Calculated properties

compound; symmetry; system; method; remark; result
tetragonal CaRuY2; P4/mmm, no. 123; (1 1 0) surface plane, 7.2 Å thick film; HISS; -; calculated bandgap energy 0.00 eV
L12 Ni3Sn; Pm-3m, no. 221; hafnium atom occupying a tin lattice site (Hf(Sn)), 1 out of 8; AM05; doubtful: it includes the strain energy of another functional's geometry; substitution energy E_sub -1.14 eV
In3Al2P3As2; Imm2; -; WC; -; calculated lowest direct band-gap energy E_dir 0.836 eV
hexagonal CoCu2; P-6m2, no. 187; -; HSEsol; -; net spin moment 0.63 μB per atom
orthorhombic AlLuPt; Pnma, no. 62; neutral carbon interstitial (C(i)), supercell size: 24 atoms, reference: pure elements; MACE-MPA-0 (machine-learned potential); -; energy of formation 1.60 eV
cubic FeRhTaZn; F-43m, no. 216; (1 1 0) surface plane, 6.4 Å thick film; DFT-PBEsol; doubtful; calculated bandgap energy 0.00 eV
monoclinic Al3Co2Ir4Ni2Sc5; Pm, no. 6; -; DFT-HSE06; -; "DOS within ~0.4 eV of EF 0.247 states/eV per atom; near-EF spin polarization 45.24 %; largest on-site spin moment 1.580 μB"
rhombohedral Al4Rh3; R-3m, no. 166; (0001) surface plane, 6.7 Å thick film; HSE12+SOC; doubtful: it includes the strain energy of another functional's geometry; surface energy σ 1.66 J/m2
Mg2Cd2Te3S; Cm; -; GLLB-SC; -; directional harmonic mean hole mass ⟨1/mh*⟩⁻¹ 0.423 m₀
Ga3InSSe3; -; atomically thin sheet; DFT (LDA); -; EA 4.47 eV
L1₂-ordered AgPd3; -; -; MACE-MPA-0 (machine-learned potential); -; cell volume per atom 16.0 Å³/atom
tetragonal BrCl3Cs4; I4/mmm, no. 139; -; DFT-HSE06; -; cell volume per atom 45.2 Å³/atom
trigonal C2Ca2Ni; P-3m1, no. 164; -; DFT-r2SCAN; -; "lattice parameter a 4.475 Å; c-axis lattice parameter 4.943 Å"
orthorhombic Cu2Se3Si; Imm2, no. 44; -; DFT (LDA); -; DOS within ~0.4 eV of EF 0.147 states/eV per atom
Ca2Rh3Zn; R-3m; Li substituting for Zn, 1 in 4; vdW-DF3-opt2; -; DOS within ~0.4 eV of EF 0.907 states/eV per atom
rhombohedral CoNi2Ru; R-3m, no. 166; (10-10) surface plane, 4.4 Å thick film; DFT-r2SCAN; -; net spin moment 1.12 μB per atom
monoclinic AsP; C2/m, no. 12; atomically thin sheet, 5-layer slab; rVV10; -; work function 4.49 eV
monoclinic Ge2PSc6Te3; C2/m, no. 12; (0 1 0) surface plane, 11.8 Å thick film; PET-OMAD-S (machine-learned potential); -; surface energy σ 1.28 J/m2
cubic Ir4SrY; F-43m, no. 216; neutral yttrium-on-iridium antisite (Y(Ir)), calculated in a cell of 24 atoms; DFT-HSE06; -; DOS within ~0.4 eV of EF 0.508 states/eV per atom
tetragonal F5Fr2OV; I4mm, no. 107; -; DFT-HSE06; -; calculated lowest direct band-gap energy E_dir 4.928 eV
monoclinic Au3Si2Sr; C2/m, no. 12; (1 0 0) surface plane, 7.3 Å thick film; r²SCAN+D3(BJ)-ATM+SOC; doubtful: it includes the strain energy of another functional's geometry; surface energy σ 0.95 J/m2
zircon lutetium vanadate; -; cadmium atom occupying a lutetium lattice site (Cd(Lu)), 1 out of 8; DFT-r2SCAN; -; "total spin moment per cell 1 μB; largest on-site spin moment 0.067 μB"
tetragonal Ni2Si2Zr; P4/nmm, no. 129; (1 0 0) surface plane, 7.6 Å thick film; PET-OMat-S (machine-learned potential); -; surface energy σ 1.88 J/m2
tetragonal IrSi2Ti2; P4/mbm, no. 127; -; DFT (LDA); -; DOS within ~0.2 eV of EF 0.547 states/eV per atom
Rb3PoH; R-3m; -; DFT-HSE06; -; "calculated largest Eg near the Fermi energy 2.816 eV; calculated highest occupied to lowest unoccupied eigenvalue gap 2.816 eV"
tetragonal CsSe2Tl; I4/mcm, no. 140; -; DFT-PBEsol; doubtful; total (electronic + ionic) dielectric constant 10.7
MoPt4Ni3; C2/m; Co substituting for Ni (next to 4 Mo and 8 Pt), 1 in 12; DFT-r2SCAN; -; substitution energy E_sub -0.08 eV
orthorhombic MgS4SeZn4; Imm2, no. 44; (1 0 0) surface plane, 5.8 Å thick film; HSEsol; -; EA 3.22 eV
hexagonal MgP2Pt2Y; P63/mmc, no. 194; lutetium atom occupying an yttrium lattice site (Lu(Y)), 1 out of 6; DFT-r2SCAN; -; "lattice parameter a 4.017 Å; c-axis lattice parameter 15.08 Å; avg. dopant–NN distance (12 neighbors) 3.037 Å; relative variation of the volume per atom -0.384 %"
YPt2Ni3; P6/mmm; neutral Ni-on-Pt antisite, 36-atom cell; DFT-r2SCAN; -; "DOS within ~0.4 eV of EF 0.803 states/eV per atom; near-EF spin polarization -45.69 %; largest on-site spin moment 0.645 μB"
trigonal Al6AsIn2Sb7; P3m1, no. 156; lead atom occupying an indium lattice site (Pb(In)) (next to 3 As and 1 Sb), 1 out of 6; DFT (LDA); doubtful; "total spin moment per cell 0.001 μB; largest on-site spin moment 0.000 μB"
rhombohedral Al3CuIr2Ru2; R-3m, no. 166; (10-10) surface plane, 4.9 Å thick film; DFT (LDA); -; work function 4.92 eV